First-principles data

r2SCAN+rVV10 run on tetragonal (P42/nmc) Hf0.5Zr0.5O2 co-doped with Gd on 6.25% and Ge on 3.12% of the cation sites, with compensating vacancies on 1.56% of the O sites, stress-free, one quasi-random Zr15Hf14Gd2GeO63 cell finished: average AIM (Bader) charge of Gd = 2.23 e, average AIM (Bader) charge of Hf = 2.74 e, average AIM (Bader) charge of Zr = 2.69 e, average AIM (Bader) charge of Ge = 2.50 e, average AIM (Bader) charge of O = -1.36 e
r2SCAN+rVV10 run on antipolar Pbca ZrO2 co-doped with 12.5% Gd and 6.25% Ti on the cation sublattice and charge-compensated by 3.12% vacancies on the O sublattice, stress-free, one quasi-random Zr26Gd4Ti2O62 cell finished: average AIM (Bader) charge of Gd = 2.21 e, average AIM (Bader) charge of Zr = 2.68 e, average AIM (Bader) charge of Ti = 2.30 e, average AIM (Bader) charge of O = -1.34 e
r2SCAN+rVV10 run on Gd,Ti-codoped polar orthorhombic (Pca2_1) Hf0.5Zr0.5O2 with Gd on 6.25% and Ti on 3.12% of the cation sites and compensating vacancies on 1.56% of the O sites, stress-free, one quasi-random Zr15Hf14Gd2TiO63 cell finished: average AIM (Bader) charge of Gd = 2.21 e, average AIM (Bader) charge of Hf = 2.73 e, average AIM (Bader) charge of Zr = 2.69 e, average AIM (Bader) charge of Ti = 2.32 e, average AIM (Bader) charge of O = -1.35 e
r2SCAN+rVV10 run on monoclinic HfO2 (P21/c) alloyed with Gd and Ta at 12.5% and 12.5% of the metal sites, respectively, stress-free, one quasi-random Hf24Gd4Ta4O64 cell finished: average AIM (Bader) charge of Gd = 2.19 e, average AIM (Bader) charge of Hf = 2.72 e, average AIM (Bader) charge of Ta = 3.03 e, average AIM (Bader) charge of O = -1.35 e
r2SCAN+rVV10 run on polar orthorhombic (Pca21) HfO2 with Gd on 12.5% of the cation sites and compensating vacancies on 3.12% of the O sites, (001) film at 0% biaxial strain, one quasi-random Hf28Gd4O62 cell finished: average AIM (Bader) charge of Gd = 2.21 e, average AIM (Bader) charge of Hf = 2.72 e, average AIM (Bader) charge of O = -1.37 e
r2SCAN+rVV10 run on Gd-substituted m-phase HfO2 (P21/c) with a Gd cation fraction of 6.25% and a compensating O-vacancy fraction of 1.56%, clamped to the polar phase's (001) plane at -2% biaxial strain, in its own lowest orientation, one quasi-random Hf30Gd2O63 cell finished: average AIM (Bader) charge of Gd = 2.19 e, average AIM (Bader) charge of Hf = 2.71 e, average AIM (Bader) charge of O = -1.36 e
r2SCAN+rVV10 run on P21/c-phase ZrO2 with 12.5% of cation sites Gd, 6.25% of cation sites Ge and 3.12% of O sites vacant to compensate charge, stress-free, one quasi-random Zr26Gd4Ge2O62 cell finished: average AIM (Bader) charge of Gd = 2.20 e, average AIM (Bader) charge of Zr = 2.67 e, average AIM (Bader) charge of Ge = 2.55 e, average AIM (Bader) charge of O = -1.34 e
r2SCAN+rVV10 run on polar orthorhombic (Pca21) HfO2 with Gd on 12.5% of the cation sites, Si on 6.25% of the cation sites and compensating vacancies on 3.12% of the O sites, stress-free, one quasi-random Hf26Gd4Si2O62 cell (remark: the polar phase is strongly distorted) finished: average AIM (Bader) charge of Gd = 2.22 e, average AIM (Bader) charge of Hf = 2.72 e, average AIM (Bader) charge of Si = 3.30 e, average AIM (Bader) charge of O = -1.39 e
r2SCAN+rVV10 run on polar orthorhombic (Pca21) Hf0.5Zr0.5O2 with Gd on 12.5% of the cation sites, Ce on 6.25% of the cation sites and compensating vacancies on 3.12% of the O sites, stress-free, one quasi-random Hf13Zr13Gd4Ce2O62 cell (remark: the polar phase is strongly distorted; a more distorted form of the stress-free polar phase is lower) finished: average AIM (Bader) charge of Gd = 2.22 e, average AIM (Bader) charge of Hf = 2.72 e, average AIM (Bader) charge of Zr = 2.68 e, average AIM (Bader) charge of Ce = 2.41 e, average AIM (Bader) charge of O = -1.35 e
r2SCAN+rVV10 run on polar o-ZrO2 co-doped on the cation sublattice with Gd (6.25%) and Ta (6.25%), stress-free, one quasi-random Zr28Gd2Ta2O64 cell finished: average AIM (Bader) charge of Gd = 2.21 e, average AIM (Bader) charge of Zr = 2.69 e, average AIM (Bader) charge of Ta = 3.04 e, average AIM (Bader) charge of O = -1.34 e
r2SCAN+rVV10 run on monoclinic (P21/c) Hf0.5Zr0.5O2 with Gd on 6.25% of the cation sites and compensating vacancies on 1.56% of the O sites, clamped to the polar phase's (001) plane at -3% biaxial strain, in its own lowest orientation, one quasi-random Hf15Zr15Gd2O63 cell finished: average AIM (Bader) charge of Gd = 2.18 e, average AIM (Bader) charge of Hf = 2.70 e, average AIM (Bader) charge of Zr = 2.67 e, average AIM (Bader) charge of O = -1.35 e
r2SCAN+rVV10 run on tetragonal (P42/nmc) ZrO2 co-doped with Gd on 6.25% and Sc on 6.25% of the cation sites, with compensating vacancies on 3.12% of the O sites, stress-free, one quasi-random Zr28Gd2Sc2O62 cell finished: average AIM (Bader) charge of Gd = 2.22 e, average AIM (Bader) charge of Zr = 2.69 e, average AIM (Bader) charge of Sc = 2.13 e, average AIM (Bader) charge of O = -1.36 e
r2SCAN+rVV10 run on monoclinic (P21/c) HfO2 with Gd on 6.25% of the cation sites and Ta on 6.25% of the cation sites, stress-free, one quasi-random Hf28Gd2Ta2O64 cell finished: average AIM (Bader) charge of Gd = 2.19 e, average AIM (Bader) charge of Hf = 2.72 e, average AIM (Bader) charge of Ta = 3.04 e, average AIM (Bader) charge of O = -1.35 e
r2SCAN+rVV10 run on Gd,Ga-codoped polar orthorhombic (Pca2_1) Hf0.5Zr0.5O2 with Gd on 6.25% and Ga on 6.25% of the cation sites and compensating vacancies on 3.12% of the O sites, stress-free, one quasi-random Hf14Zr14Gd2Ga2O62 cell finished: average AIM (Bader) charge of Gd = 2.21 e, average AIM (Bader) charge of Hf = 2.72 e, average AIM (Bader) charge of Zr = 2.68 e, average AIM (Bader) charge of Ga = 2.00 e, average AIM (Bader) charge of O = -1.36 e